TASK predicts that a near-interface O vacancy with 2 N substituting for 2 adjacent O in model 2 of a-SiO2 on a-InGaZnO4 (0.5 Å into the amorphous InGaZnO4 from interface 1) (remark: one site in one model; a metastable level in HSE06; the glass itself may hold the carrier; the same calculation in HSE06 missed its lab check) has a +3/+2 CTL referenced to the VBM of amorphous InGaZnO4 of 0.22 eV. r2SCAN gives interstitial H near the a-Al2O3/a-InGaZnO4 interface (0.5 Å into the amorphous InGaZnO4 from interface 1, bonded to 1 O at charge +1, bonded to 1 Ga + 1 Zn at charge -1) (remark: one site in one model; one charge is only metastable; the same calculation in HSE06 missed its lab check) a +1/0 CTL referenced to the VBM of amorphous InGaZnO4 of 5.03 eV and a +1/-1 CTL referenced to the VBM of amorphous InGaZnO4 of 2.98 eV. r2SCAN gives an O vacancy near the interface of amorphous HfO2 on amorphous InGaZnO4 (0.7 Å into the amorphous InGaZnO4 from interface 1, at a site bonded to 1 Hf + 1 In + 1 Zn) (remark: one site in one model; a metastable level in HSE06; the glass itself may hold the carrier; a nearby site is lower; a lower state of another sort isn't counted; the same calculation in HSE06 missed its lab check) a +1/0 CTL referenced to the VBM of amorphous InGaZnO4 of 1.36 eV.